Crystal, System, Method, Remark, Result
gaseous SiF3(NH2), -, PBE0-D3(BJ), -, "dipole moment μ 2.81 D; HOMO level -8.71 eV; calculated HOMO-LUMO energy gap 8.16 eV; E_ZPVE 92.9 kJ/mol; molar entropy under standard conditions of pressure, 298 K 325 J/(mol K); harmonic wavenumber of the most intense infrared absorption 1010 cm⁻¹"
gaseous Ta(NtBu)F, name: (tert-butylimido)fluorotantalum, ωB97M-V without VV10//ωB97X-D3(BJ), spin-contaminated, molecular dipole moment 1.09 D